First-principles data

Compound  Symmetry  Theory  D(E) averaged from about 0.2 eV below to about 0.2 eV above EF [states/eV per atom]  avg. Fermi velocity vF [10⁵ m/s]
TiVN2  Pmm2, orthorhombic  LAK  0.777  2.097